{"formula": "NbAuGa2", "sg": "P4/mmm", "xc": "DFT (r2SCAN)", "imaginary part of the interband dielectric function at 3 eV": 15, "imaginary part of the interband dielectric function at 5 eV": 14}
{"formula": "La2Ni4ZnSb3", "sg": "P-4m2", "xc": "DFT (r2SCAN)", "reflectivity for light of wavelength 450 nm [%]": 39, "reflectivity for light of wavelength 550 nm [%]": 46, "reflectivity for light of wavelength 633 nm [%]": 44, "reflectivity for light of wavelength 650 nm [%]": 44}
{"formula": "Ti4V2C3S3", "sg": "C2/c", "xc": "DFT (r2SCAN)", "titanium 3d occupation number per atom": 2.9, "titanium 3d band centre (filled states only, Fermi level at zero) [eV]": -3.39, "vanadium 3d occupation number per atom": 3.8, "vanadium 3d band centre (filled states only, Fermi level at zero) [eV]": -2.90, "carbon 2p occupation number per atom": 3.4, "carbon 2p band centre (filled states only, Fermi level at zero) [eV]": -4.01}
{"formula": "ScZrPd", "sg": "Cmcm", "xc": "DFT (r2SCAN)", "spectral width of the hyperbolic regime [eV]": 0.00, "average imaginary part of the interband relative permittivity (800–2500 nm)": 51}
{"formula": "YZrCu", "sg": "Cmcm", "xc": "DFT (r2SCAN)", "reflectivity for light of wavelength 450 nm [%]": 53, "reflectivity for light of wavelength 550 nm [%]": 55, "reflectivity for light of wavelength 633 nm [%]": 55, "reflectivity for light of wavelength 650 nm [%]": 55}
{"formula": "Tl3Bi2PuS6", "sg": "C2/m", "xc": "hybrid DFT (HSE06)", "theoretical smallest direct gap [eV]": 1.70}
{"formula": "NiMn5Cl12", "sg": "C2/m", "xc": "r2SCAN+U+rVV10", "site-resolved magnetic moment (Ni) [μB]": -1.69}
{"formula": "ordered Mg0.8Zn0.2Pd", "sg": "P4/mmm", "xc": "DFT (r2SCAN)", "Pd–Zn nearest-neighbor distance [Å]": 2.63, "Mg–Pd nearest-neighbor distance [Å]": 2.73}
{"formula": "Sc3NbO", "sg": "Pm-3m", "xc": "DFT (r2SCAN)", "μ0M [T]": 0.14, "DOS spin polarization at EF [%]": -45}
{"formula": "Cs2Mg(H2P2O7)2·2H2O", "sg": "P-1", "xc": "DFT (r2SCAN)", "principal EFG component Vzz at the Cs site [×10²¹ V/m²]": -4.13, "Cs-site field-gradient asymmetry parameter": 0.16, "magnitude of e²qQ/h at the Cs site [MHz]": 0.343, "highest Cs NQR frequency [MHz]": 0.073, "principal EFG component Vzz at the Mg site [×10²¹ V/m²]": -0.62, "Mg-site field-gradient asymmetry parameter": 0.17}
{"formula": "Mg6Bi2AsN", "sg": "Fm-3m", "xc": "DFT (r2SCAN)", "formation enthalpy [eV/atom]": -0.54}
{"formula": "Cs2ZrIBr5", "sg": "I4mm", "xc": "r2SCAN+rVV10", "modulus of elasticity in shear [GPa]": 8.0, "Young's modulus [GPa]": 20.4, "Poisson's coefficient ν": 0.27, "ρ_calc [g/cm3]": 4.46, "bulk modulus (K) [GPa]": 14.6, "universal anisotropy": 0.56}
{"formula": "CsSb(SO4)2", "sg": "P2_12_12_1", "xc": "r2SCAN shifted to the HSE06 gap", "RI at 589 nm (along a)": 1.76, "nb(589 nm)": 1.74, "refractive index along the c axis at 589 nm": 1.71}
{"formula": "KMnN2", "sg": "Cmce", "xc": "DFT (r2SCAN)", "mean atomic volume [Å3/atom]": 15.7}
{"formula": "RbBa2NpO5", "sg": "Immm", "xc": "DFT (r2SCAN)", "magnetic moment per atom [μB per atom]": 0.00}
{"formula": "NiRhAl2", "sg": "P4/mmm", "xc": "DFT (r2SCAN)", "partial DOS of Ni 3d states at EF per eV and Ni atom": 0.56, "partial DOS of Rh 4d states at EF per eV and Rh atom": 0.39, "partial DOS of Al 3p states at EF per eV and Al atom": 0.21}
{"formula": "C16H24N6O6S2", "sg": "P-1", "xc": "DFT (r2SCAN)", "r2SCAN Eg w/o SOC [eV]": 4.25}
{"formula": "Hf4AuGaN2", "sg": "P-6m2", "xc": "DFT (r2SCAN)", "magnitude of e²qQ/h at the N site [MHz]": 0.235, "highest N NQR frequency [MHz]": 0.176}
{"formula": "Ba5Au2Zn5", "sg": "C2/m", "xc": "DFT (r2SCAN)", "N(EF) with SOC [per eV per atom]": 0.65}
{"formula": "Mn2ZnN", "sg": "Cmcm", "xc": "DFT (r2SCAN)", "partial DOS of Mn 3d states at EF per eV and Mn atom": 0.28, "partial DOS of Zn 3d states at EF per eV and Zn atom": 0.006, "partial DOS of N 2p states at EF per eV and N atom": 0.079}
{"formula": "CsCeNiS3", "sg": "Cmcm", "xc": "r2SCAN+rVV10", "mean Bader atomic volume of cesium [Å³]": 36.2, "mean Bader atomic volume of cerium [Å³]": 18.4, "mean Bader atomic volume of nickel [Å³]": 13.3, "mean Bader atomic volume of sulfur [Å³]": 29.9}
{"formula": "Sr2AuZn2", "sg": "C2/m", "xc": "DFT (r2SCAN)", "N(EF) with SOC [per eV per atom]": 0.56}
{"formula": "C10H11NO3S", "sg": "P-1", "xc": "r2SCAN+rVV10", "effective electron mass at 4° to the [1−10] direction [mₑ]": 24}
{"formula": "Y7Ni2S2", "sg": "Imm2", "xc": "DFT (r2SCAN)", "bulk modulus B [GPa]": 62}